Simulation summary

Q: What does HSE06-D3(BJ)//r2SCAN+rVV10 give for trichloro(cyclopentadienyl)hafnium adsorbed on a full inhibitor layer of acetic acid (bound by AcOH + OH* → C2H3O2* + H2O; 6.7 per nm²) on amorphous HfO2 film surface with an areal OH density of 6.7/nm² (surface cell area 1.19 nm²) (remark: not checked against measurements; one patch of a glass that a learned potential made)?
A: The adsorption energy for molecular (undissociated) adsorption, negative if favorable is -1.23 eV.

Task: estimate the transition-state theory on HSE06-D3(BJ)//r2SCAN+rVV10 result for the reaction AlH3(NMe3) → AlH3* + NMe3 (AlH3(NMe3) = trihydrido(trimethylamine)aluminium) at a full inhibitor layer of (dimethylamino)trimethylsilane (bound by SiMe3(NMe2) + H* → SiC3H9* + C2H7N; 2.8 per nm²), less one molecule per cell, on amorphous SiO2 film surface with an areal OH density of 4.1/nm² (1.45 nm² surface unit cell, gas-phase pressure of 10 Pa) (remark: not checked against measurements; from a constrained structure, not a true saddle; one patch of a glass that a learned potential made; the products lie above the transition state; the slab has a lower form; with estimated vibrations).
Answer: log₁₀ of the net reaction rate per surface site (s⁻¹) at 150 °C, side reactions ignored -1.0, log₁₀ of the net reaction rate per surface site (s⁻¹) at 250 °C, side reactions ignored -0.1 and log₁₀ of the net reaction rate per surface site (s⁻¹) at 350 °C, side reactions ignored 0.5

Q: What does transition-state theory on optB88-vdW//r2SCAN+rVV10 give for the reaction [C2H3O2]* + Mo(CO)6 → [C2H3O2]Mo(CO)5* + CO at a full inhibitor layer of acetic acid (bound by AcOH → C2H3O2* + ½ H2; 5.6 per nm²), less one molecule per cell, on bare TiN(100) surface (1.78 nm² surface unit cell, gas-phase pressure of 10 Pa) (remark: not checked against measurements; an upper limit; with estimated vibrations)?
A: The activation energy for reaction out of the adsorbed state from the Arrhenius equation at 250 °C is 1.49 eV, the log10 k_fwd (k_fwd in s⁻¹, adsorbed reactant) at 250 °C is -1.2 and the log10 of the reactive sticking probability at 250 °C is -11.0.

Task: estimate the r2SCAN+rVV10 result for ZrCl4 adsorbed on a full inhibitor layer of butanethiol (bound by BuSH → C4H9S* + ½ H2; 6.1 per nm²) on W(110) (clean surface) (surface cell area 1.48 nm²).
Answer: shortest Zr–H distance between the molecule and an inhibitor (Zr in the molecule, H in the inhibitor) 2.96 angstrom, precursor Zr height relative to the top of the undisturbed layer (highest heavy atom) 3.6 angstrom and Bader net charge of the adsorbate -0.17 e

Task: estimate the transition-state theory on optB88-vdW//r2SCAN+rVV10 result for the reaction [C6H17N2Si]* + HfCp2Me2 → Me* + [C6H17N2Si]Hf(C5H5)2Me* (HfCp2Me2 = bis(cyclopentadienyl)dimethylhafnium) at a full inhibitor layer of bis(dimethylamino)dimethylsilane (bound by SiMe2(NMe2)2 → SiC6H17N2* + ½ H2; 1.9 per nm²), less one molecule per cell, on bare Ru(0001) (1.57 nm² cell, gas at 10 Pa) (remark: not checked against measurements; from a constrained structure, not a true saddle; the product can fall back, so it assumes a further step that takes 1 s; with estimated vibrations).
Answer: log₁₀ of the net reaction rate per surface site (s⁻¹) at 150 °C, side reactions ignored -17.6, log₁₀ of the net reaction rate per surface site (s⁻¹) at 250 °C, side reactions ignored -16.4 and log₁₀ of the net reaction rate per surface site (s⁻¹) at 350 °C, side reactions ignored -16.1

Task: estimate the rev-vdW-DF2//r2SCAN+rVV10 result for the reaction HfCl4 → HfCl3* + Cl* at a full inhibitor layer of isopropanol (bound by iPrOH → C3H7O* + ½ H2; 3.4 per nm²) on Cu(111) (clean surface) (surface cell area 1.48 nm²) (remark: not checked against measurements; includes a rearrangement of the surface; the inhibitors move aside, over an unknown barrier).
Answer: E(adsorbed products) − E(separated reactants) -1.83 eV